Computed values

Formula & Space group & Case & Method & Remark & Result \\
\hline
VSnS3Te & P3m1, no. 156 & - & rVV10 & doubtful: it relaxed to a cell whose proportions differ from the given one's by over 8%; without LO-TO splitting & highest Γ-point phonon frequency 328 cm⁻¹ \\
V-Mn-Co-Pd compound V6Mn4CoPd & I4/mmm, no. 139 & - & MS-B86bl & - & magnetic moment per atom 0.14 Bohr magnetons per atom \\
Cd2Si (cadmium silicide) & Fm-3m, no. 225 & - & HSE06 & - & formation energy 0.21 eV per atom \\
LiBa2CuAs2 (lithium barium copper arsenide) & P-6m2, no. 187 & - & PET-MAD-S 1.6+D3(BJ) (machine-learned potential) & - & bulk modulus B_0 48 GPa \\
In2Al2N3P & Pmm2, no. 25 & - & r²SCAN & - & formation energy -0.54 eV per atom \\
CsCuS (cesium copper sulfide) & P63/mmc, no. 194 & - & PBEsol & without LO-TO splitting & highest Γ-point phonon frequency 252 cm⁻¹ \\
Mg2Zn3S2Se3 & R3m, no. 160 & - & PET-OMAD-S (machine-learned potential) & - & formation energy -0.94 eV per atom \\
MoGeSi & P4/mmm & - & HSE06 & - & calculated E_gap 0.00 eV \\
RbHgF (rubidium mercury fluoride) & P4/nmm, no. 129 & - & PBEsol+D3 & doubtful: it relaxed to a cell whose proportions differ from the given one's by over 8% & conduction-band effective mass 0.10 m_0 \\
Ta3NbAs2P2 & Cm & - & r²SCAN & - & V/N 16.6 Å³ per atom \\
Ba2SrCaO4 & P2/m & +3.6% shear strain between [100] and [010] & r²SCAN & - & static dielectric constant κ 44.5 \\
TiTa2VC3 (titanium tantalum vanadium carbide) & R3m, no. 160 & - & SevenNet-0 (machine-learned potential) & doubtful: the cell is unstable against strain in DFT & G_VRH 91.81 GPa; VRH Young's modulus 236.8 GPa; single-crystal elastic constant C11 332.6 GPa; single-crystal elastic constant C12 149.9 GPa; single-crystal elastic constant C13 123.9 GPa; single-crystal elastic constant C33 253.2 GPa \\